Calculated properties

Al-terminated θ-CuAl₂(001) surface with one Al atom at 2.3 Å depth replaced by Sn by r²SCAN+rVV10 on rescaled rev-vdW-DF2 geometries (remark: the same calculation in rev-vdW-DF2 missed its lab check on pure metals) → impurity formation energy E_form for Sn in place of Al, relative to the elemental solids α-Sn and Al 0.97 eV, seg. energy (ref. like site at depth 4.7 Å, negative favors this site) 0.07 eV
clean Mo(110) surface, bis(cyclopentadienyl)dihydridomolybdenum adsorbed on a full inhibitor layer of aniline (bound by aniline → C6H6N* + ½ H2; 2.6 per nm²), 1.54 nm² surface unit cell, gas-phase pressure of 10 Pa by transition-state theory on optB88-vdW//r²SCAN+rVV10 (remark: not checked against measurements; with estimated vibrations) → log10 of the equilibrium fractional coverage of the molecular (non-dissociated) precursor state at 250 °C, ignoring its reactions -5.7